First-principles data

At the ωB97X-D3(BJ) level, the vapor-phase conversion of Al(CH3)3 to Al(CH3N(CH3)NH)(CH3)2 by protonolysis with (CH3)2NNH2 (byproduct CH4) shows an internuclear separation of the reacting Al–C bond in the first reactant of 1.96 Å, a Mayer bond order of the reacting Al-C bond in the first reactant of 1.05, a net charge on the Al atom in reactant 1 by Hirshfeld partitioning of 0.59 e, an internuclear distance of the reacting H–N bond in the second reactant of 1.01 Å and a Mayer bond order of the reacting H-N bond in the second reactant of 0.99.
At the ωB97M-V/SMD//B3LYP-D4 with no outer waters level, the aqueous conversion of [Hf(C6H10NO4)(OH)(H2O)2] (distorted capped trigonal prismatic, singlet, ligand bound by 2 alcohol O, 1 amine N and 1 carboxyl O) to [Hf(C6H10NO4)(OH)(H2O)] (octahedral, singlet, ligand bound by 2 alcohol O, 1 amine N and 1 carboxyl O) (balanced by liquid water; ligand, in any protonation state: bicinate) (remark: not checked against measurements) shows a standard Gibbs energy change at 25 °C of 0.0 kJ/mol.
According to HSE06, the Al-vacancy pair (Al_{Zn}–v_{Ga}) in monoclinic InGaZnO4 (indium gallium zinc oxide) (P2/m) (with its cations ordered, net spin 1 μB at charge -1 and 0 μB at charge -2) (remark: one charge is never the lowest (negative U); the same atoms are lower as another defect; the carrier changes its orbital on the way; such barriers missed their lab check, and real ones can be far lower) has a classical electron trapping barrier from configuration-coordinate potential energy curves, defect charge -1 before capture of 0.02 eV, a Marcus barrier height for electron trapping at the defect with charge -1 of 0.07 eV and a Marcus-theory energy barrier to hole capture, initial charge -2 of 0.03 eV.
At the PBEsol level, polar orthorhombic (Pca21) ZrO2 with Sr on 6.25% of the cation sites and Ta on 12.5% of the cation sites (stress-free, one quasi-random Zr26Ta4Sr2O64 cell, single domain, axis 1 the long one and 3 along the polarization as counted from fluorite) (remark: not checked against measurements) shows a stiffness coefficient C44 of 72 GPa, a stiffness coefficient C55 of 68 GPa and a stiffness coefficient C66 of 100 GPa.
According to rev-vdW-DF2, an ordered monolayer of the thiol C18H38S (R-SH → RS* + ½ H2, R = octadecyl) on unmodified rhenium (0001) (5.08 molecules per nm², 1 per cell) (remark: this kind of calculation missed its lab check) has a monolayer thickness (top atom of the uncoated surface to top atom of the molecules, excluding H) of 22.3 Å.
According to r2SCAN, an Ag substitutional on Zn in cubic zinc(II) sulfide (in its lowest form at each charge) (remark: not checked against measurements) has a relaxation volume in charge state 0 of 6.4 Å^3, a minimum dE_f/dε over defect orientations for biaxial tensile strain in the (001) plane, charge state 0 of -74 meV/%, a largest (most positive or least negative) strain derivative of the formation energy among defect orientations, (001) biaxial tension, q = 0 of -1 meV/%, a strain derivative of the defect formation energy for uniaxial stress along [110] (tensile strain positive), charge state 0, minimum over defect orientations of -38 meV/% and a rate of change of the formation energy with uniaxial-stress tensile strain along [110], q = 0, highest value over orientations of 0 meV/%.
According to HSE06-D3(BJ)//r2SCAN+rVV10, the reaction Fe(hfac)* + 2 F* → Fe vacancy + FeF2(hfac)(g) at a top Fe atom (originally bonded to 5 F) on FeF3(01-12) at its fivefold site (1.33 nm² cell) (remark: not checked against measurements) has an energy required for desorption of the etch product of 3.99 eV.
According to HSE06, interstitial Cr in Al8SbAs7 (F-43m) (an ordered alloy) (remark: a lower state may be missing; a charge may not be stable; a further charge may be stable; this method missed its lab check) has a highest stable charge state of 2 e.
According to rev-vdW-DF2, an ordered monolayer of the silanetriol C11H27NO3Si (O-H* + R-Si(OH)3 → O-Si(OH)2R* + H2O, R = 11-aminoundecyl) on α-quartz SiO2(0001) with 9.7 geminal silanols per nm² (remark: this kind of calculation missed its lab check; the silanes aren't cross-linked; at one density or more, includes a rearrangement of the surface) has a coverage Γ with the lowest energy per adsorbed molecule (3.25 or 4.87) of 3.25 molecules/nm².
At the TASK on r2SCAN geometries level, rutile GeO2 (P42/mnm) containing 1.5×10²¹ cm⁻³ substitutional Sn on Ge sites (4.17% site fraction) (periodic array of neutral dopants, at the undoped r2SCAN lattice, no spin-orbit coupling) (remark: not checked against measurements) shows a free-carrier-to-dopant ratio n_free/N_dop (carriers in host bands) of 0.00.
According to optB88-vdW//rev-vdW-DF2, the reaction Ir(MeCp)(cod)* → Ir(cod)* + (MeCp)* on Ir(211) precovered with 7.7 O per nm² (1.82 nm² cell, cod: 1,5-cyclooctadiene) (remark: the same calculation in rev-vdW-DF2 missed its lab check on clean surfaces' barriers; it binds differently on the clean surface) has a ΔΔE_TS (covered − clean, each vs. gas phase) of 1.77 eV.
At the DD-PBE0 on r2SCAN+rVV10 geometries level, Al/Nb-substituted BaZrO3 in the perovskite structure (1 Zr-site Al and 1 Zr-site Nb per 8 f.u.) (lowest arrangement found, stress-free, space group Pm-3m) (remark: not checked against measurements) shows a calculated band gap Eg of 4.30 eV.
At the r2SCAN level, an extra Bi atom in amorphous W36Si14N50 (relaxed from the largest voids, mean over sites) (remark: not checked against measurements; a learned potential made the glass; an estimate, as the glass settled further at some sites; the glass settled further at some sites) shows a formation energy in the Bi-rich limit (bulk Bi reference) of 1.59 eV.
According to rev-vdW-DF2, an ordered monolayer of the carboxylic acid C13H23F3O2 (R-COOH → RCOO* + H*, R = 12,12,12-trifluorododecyl, H* on a surface anion) on clean GaN(10-10) surface (2.43 molecules per nm², 2 per cell) (remark: not checked against measurements) has a monolayer formation energy per molecule from the uncoated substrate and the vapor (negative values favorable) of -4.28 eV and an area-normalised energy of reaction between the uncoated substrate and the vapour (negative when exothermic) of -10.4 eV/nm².
According to r2SCAN+rVV10, the etch step *Al + *NH2 + HBr(g) → *Al-Br + NH3(g) (HBr turning NH2 into NH3; once the site has reacted with 1 HBr) on F/H-terminated AlN(10-10) (one F per surface Al, one H per surface N) (0.93 nm² cell) (remark: not checked against measurements; a higher saddle may lie on the way; a lower path may exist; includes the relief of any strain from the step before; the reference surface relaxed to a lower form; the saddle covers only a later part of the step) has a forward barrier from the adsorbed state of 3.00 eV and a transition state energy ETS referenced to the free reactants of 2.57 eV.
At the HSE06 level, a Pd substitutional on Ga in GaSb (gallium(III) antimonide) (remark: this charge state isn't settled) shows a minimum Pd–Sb interatomic distance in charge state +1 of 2.56 Å, a Δr(Pd) from the lattice site, q = +1 of 0.15 Å, a minimum Pd–Sb interatomic distance in charge state 0 of 2.56 Å, a Δr(Pd) from the lattice site, q = 0 of 0.07 Å, a minimum Pd–Sb interatomic distance in charge state -1 of 2.55 Å and a Δr(Pd) from the lattice site, q = -1 of 0.02 Å.